Calculated properties

Within DFT-LDA, infinite-layer CaCuO2 (ε_biax = +3.6% in the (001) plane, all other strains zero) is found to have an average DOS within approximately ±0.2 eV of the Fermi level of 0.199 states/eV per atom, a mean magnitude of the group velocity on the Fermi surface of 6.076 10⁵ m/s, an E_strain of 42.16 meV per atom and a half-trace of the in-plane stress tensor (compression negative) of 16.18 GPa.

AuAg7 (Pmm2, no. 25) was studied in MACE-MPA-0 (machine-learned potential), where its softest optical mode frequency at q = 0 (negative if unstable) equals 42.89 1/cm.

Within GGA-PBEsol, VNbO4 (Cmmm, no. 65) is found to have a density of 5.341 g/cm³, a mean nearest-neighbour distance of 1.971 angstrom, a lattice constant a of 6.568 angstrom, a cell parameter along the b axis of 6.660 angstrom, a unit-cell edge length c of 2.954 angstrom and a V-site bond length averaged over the 6 nearest neighbours of 1.966 angstrom.

Ru4Ge3C (R3, no. 146) (uniaxially strained by +1.5% along [0001]) was studied in WC (remark: doubtful: the gap is so narrow that the bands may be crossed or inverted), where its calculated direct gap E_g,dir equals 0.145 eV.